{"formula": "As dangling bond (backed by one As, one Ga and one In) with added Cl near the interface of Al2O3 on As-terminated In0.5Ga0.5As(001)", "case": "0.9 Å inside the In₀.₅Ga₀.₅As from interface 1, where its top As-terminated (001) surface meets Al₂O₃", "xc": "HSE06 hybrid DFT", "remark": "one site in one model; a lower structure may be missing; the passivant doesn't stay bonded at the defect; the defect moves or rebonds away from this site; this method missed its lab check", "trap energy E_T − E_V for the -1/-2 transition, with respect to the In₀.₅Ga₀.₅As valence band [eV]": 0.34}